Simulation summary

* Mo (space group Im-3m), interstitial Br, most stable site, Br next to 5 Mo, host Mo displaced off the lattice sites, Br taken from HBr with release of H2: DFT-r2SCAN (remark: not checked against measurements; the small cell strains the interstitial, raising its energy) solution energy (without zero-point energy) 9.17 eV, solution energy (with zero-point energy) 9.19 eV
* dititanium nitride (Ti2N) (space group P42/mnm, no. 136), Ge at an interstitial site: PBEsol on r2SCAN geometries (remark: not checked against measurements; a lower, disordered structure isn't counted; it pushes an atom of N off its site) solution energy (against bulk Ge) 3.35 eV
* tantalum disilicide (TaSi2) (space group P6222, no. 180), substitutional Cu on the Si site, chemical potentials bounded by the elemental phases or spontaneous vacancy formation, competing compounds not considered: RPBE on r2SCAN geometries (remark: not checked against measurements) solution energy (Ta-rich, Cu from bulk Cu) 0.02 eV, solution energy (Si-rich, Cu from bulk Cu) 0.68 eV
* Ta (space group P42/mnm), Si on Ta's site, the lowest of the inequivalent sites: optB86b-vdW on r2SCAN geometries (remark: not checked against measurements) solution energy (against bulk Si) -1.30 eV
* interstitial Mg atom in fluorinated silicate glass (SiOF) containing 7% F, charge state 0, averaged over the lowest-energy site in each cell: DFT-r2SCAN (remark: not checked against measurements; the glass is a bond-switching model) solution energy (against bulk Mg) 0.81 eV, solution energy (against a free Mg atom) -0.90 eV
* Ti2AlN (space group P63/mmc), H trapped at a vacancy of Ti, H next to 1 Al and 2 Ti, including the vacancy's formation, H taken from H2 gas, removed Ti referred to the pure element: RPBE on rescaled r2SCAN geometries (remark: not checked against measurements) solution energy (without zero-point energy) 3.10 eV, solution energy (with zero-point energy from r2SCAN) 3.19 eV
* amorphous-phase HfO2, one H2 molecule, most stable site in a single supercell, center 2.1 Å from the nearest unperturbed host atom, shortest guest–host distance d(H–O) = 1.97 Å: PBE0-D3(BJ) on r2SCAN+rVV10 geometries (remark: not checked against measurements; a learned potential made the glass; for the intact gas, which may also react with the glass) solution energy (from the free gas, negative if bound) 0.30 eV
* an extra Ir atom in amorphous Al2O3, charge 0, mean over cells' lowest sites: HSE06 on r2SCAN geometries (remark: not checked against measurements; a learned potential made the glass) solution energy (against a free Ir atom) -2.17 eV